Within GGA-PBEsol, a 6-atom Pt cluster on θ-TaN(0001) with a full layer of NH in the sites of the next N (most stable three-dimensional or standing geometry) (remark: an idealized termination) is found to have a minimum Pt-Pt interatomic distance in the cluster of 2.51 Å, a shortest bond length to surface H of 2.16 Å, a cluster net charge from Bader analysis of 0.09 e, a total Hirshfeld spin moment of the cluster of 1.8 μB and an energy to detach the cluster from the support with its shape held frozen (positive if bound) of 5.10 eV.